Compound	Symmetry	System	Functional	Lowest optical phonon at the zone centre (negative if imaginary) [cm⁻¹]
ordered Mg$_{0.5}$Zn$_{0.5}$Se	Cm	-	MACE-MPA-0 (machine-learned potential)	51.95
NaLaBiI	P4/mmm	-	DFT (PBE)	30.45
AlTaSe$_{4}$	I4$_{1}$md	-	SevenNet-0 (machine-learned potential)	-38.16
Ti3Mn3InP	Amm2	-	PET-OMat-S (machine-learned potential)	95.47
Cs2SnCdCl6	P4/mmm	on the lattice of Cs2SnGeCl6	DFT (PBEsol)	30.65
NaMgSb	P4/nmm	-3.6% biaxial strain in (001), no Poisson relaxation	SevenNet-l3i5 (machine-learned potential)	66.48
SnGeSeTe	R3m	-	rVV10	57.83
Ti$_{2}$TaW$_{3}$Al$_{10}$	P4mm	-	PET-MAD-S 1.6 (machine-learned potential)	61.64
GeSi3	Imm2	+0.5% biaxial strain in the (010) plane	SevenNet-0 (machine-learned potential)	94.37
CaZr$_{4}$O$_{8}$	R$\bar{3}$m	-	SevenNet-0 (machine-learned potential)	37.31
MgZnGe$_{2}$O$_{6}$	R3	-	PET-OMAD-S (machine-learned potential)	130.6
GeCO$_{4}$	F$\bar{4}$3m	-	SevenNet-l3i5+D3(BJ) (machine-learned potential)	-243.6
MgAg$_{2}$In	Fm$\bar{3}$m	in the MgAg$_{2}$Cd lattice	PET-OMat-S (machine-learned potential)	83.01
In2Ga5As2Sb5	Cm	-	PET-OMat-S (machine-learned potential)	35.60
AlInGa4As6	Cm	+3.6% biaxial strain in the (001) plane	MACE-MPA-0 (machine-learned potential)	55.01
InGaAsP	Pmm2	-	PET-OMat-S (machine-learned potential)	68.69